Simulation summary

crystal	symmetry	theory	remark	ΔEf [eV atom⁻¹]
GaAl3N3As	No. 156	r²SCAN	-	-0.80
Ca2NH	No. 227	GGA-PBEsol	-	-0.88
Pb3Sn2Se2Te3	C2/m	r²SCAN	-	-0.47
ZrTi3Ta4Ge4	No. 38	r²SCAN	-	-0.56
Ba2Ag6In	No. 164	GGA-PBEsol	-	-0.18
Mn4Co8ZnIn3	No. 221	r²SCAN	doubtful	0.01
Al2SiTe	I-42d	r²SCAN+SOC	doubtful: it includes the strain energy of another functional's geometry	-0.20
Y3SnGe3	No. 63	PET-MAD-S 1.6 (machine-learned potential)	-	-0.87